DFT results

r²SCAN gives sulfur trapped by the aluminum vacancy in AlTi (space group P4/mmm, No. 123) (8 Ti and 4 Al around the sulfur atom) (remark: run without spin, though r2SCAN would give the crystal moments) a shortest S-Ti interatomic distance of 2.77 Å, a shortest S-Al interatomic distance of 2.94 Å and a d(S–V_Al) with the vacancy at the nearest ideal Al site of 0.00 Å.